First-principles data

| compound | space group | case | functional | remark | result |
|---|---|---|---|---|---|
| monoclinic Mn7Pd3 | C2/m | with the lattice vectors of Pd3Ni7 | DFT-r2SCAN | - | near-Fermi-level density of states (DOS, window half-width ≈ 0.2 eV) 0.674 states/eV per atom; spin polarization P close to the Fermi level -36.90 %; largest atomic spin magnetic moment 3.663 μB |
| rhombohedral FeRu2LaO6 | R3 | biaxial ε_∥ = +1.2%, (0001) plane | DFT-r2SCAN | - | unit-cell parameter a 5.478 angstrom; unit-cell edge length c 13.51 angstrom; mass density 6.994 g/cm3; mean nearest-neighbor separation 2.059 angstrom; shortest Fe–X distance (X in the first shell) 2.066 angstrom; distance from Fe to its farthest first-shell neighbor 2.154 angstrom |
| cubic InPtMnTi | F-43m | - | TASK | doubtful | near-Fermi-level density of states (DOS, window half-width ≈ 0.2 eV) 1.057 states/eV per atom; mean Fermi speed 3.045 10⁵ m/s; spin polarization P close to the Fermi level -63.26 %; largest atomic spin magnetic moment 3.972 μB |
| cubic Ni4CrY | F-43m | - | rMS-RPBEl | - | formation energy -0.18 eV/atom |
| monoclinic C10H6B2F4N4 | C2/m | at a pressure of 4 GPa | HSE06+D3(BJ) | - | softest optical mode frequency at q = 0 (negative if unstable) 91.36 cm⁻¹ |
| cubic BiFePb2O6 | Fm-3m | with the lattice vectors of Ba2FeBiO6 | LAK | - | near-Fermi-level density of states (DOS, window half-width ≈ 0.2 eV) 0.135 states/eV per atom; spin polarization P close to the Fermi level 41.37 %; largest atomic spin magnetic moment 3.129 μB |
| monoclinic SnNi | C2/m | - | MACE-MPA-0 (machine-learned potential) | - | Hill shear modulus 52.00 GPa; Young's modulus (Voigt–Reuss–Hill average) 135.2 GPa; Poisson's ratio ν_H in the Hill approximation 0.300; v_L (polycrystal) 4.571 km/s; polycrystalline shear wave velocity 2.443 km/s; Debye temperature (elastic) 316.5 K |
| Ru2Co3Si10 | R-3m | at 7.5 GPa | DFT-r2SCAN | - | unit-cell parameter a 3.715 angstrom; unit-cell edge length c 48.77 angstrom; mass density 5.639 g/cm3; mean nearest-neighbor separation 2.298 angstrom; shortest Co–X distance (X in the first shell) 2.220 angstrom; distance from Co to its farthest first-shell neighbor 2.291 angstrom |